| compound | symmetry | method | remark | result |
|---|---|---|---|---|
| ordered Zr0.5Ti0.5PdSi2 | Pm | DFT (LDA) | - | electronic density of states near the Fermi level (within about 0.4 eV) 0.469 states/eV per atom |
| SrPtWO6 | P312 | DFT (LDA) | doubtful: it includes the strain energy of another functional's geometry | E_form -2.17 eV per atom |